Calculated properties

## dried amorphous SiO2 substrate with exposed, strained silicon sites and 1.4 × 10¹⁴ free OH groups per cm², O atom (bonded to S) of intact adsorbed MeSO3H, coverage = 0.69/nm2
r²SCAN+rVV10 results
remark: one small patch, and a learned potential made the glass; the surface is metastable, as it has a lower form; at best metastable, as a reacted form is lower
bonded O–S distance: 1.42 angstrom
vertical distance above the highest heavy atom of the adsorbate-free surface: 2.3 angstrom